## hexagonal SrZnOS (space group P63mc)
r²SCAN+rVV10 results
D_calc: 4.36 g cm⁻³
energy relative to competing phases: 47 meV atom⁻¹
E_coh per atom: 4.42 eV per atom

## monoclinic Zn3PICl2 (space group Pm)
r²SCAN+rVV10 results
cell volume per atom: 25.4 Å³/atom

## trigonal Ca2C6P (space group P-3m1)
r²SCAN+rVV10 results
cell volume per atom: 13.6 Å³/atom

## orthorhombic KBi (space group Pmma)
r²SCAN, from the optical spectrum results
plasma frequency of the conduction electrons: 3.04 eV

## tetragonal Cu2ZnCl4 (space group I-42m)
r²SCAN, of the electrons alone, at long wavelengths results
Δn: 0.011
refr. index: 1.931

## trigonal NaSrCu2P2 (space group P-3m1)
PBEsol results
electrical resistivity of a square nanowire 8 nm wide at 300 K: 19.5 micro-ohm cm

## cubic MgHfRh2 (space group Fm-3m)
PBEsol results
magnetization M: 0.00 μB per atom

## trigonal WS2 (space group P31m)
HSE06 results
calculated band gap Eg: 1.10 eV
experiment: WS2 (2H, P63/mmc): band gap 1.3 eV (bulk)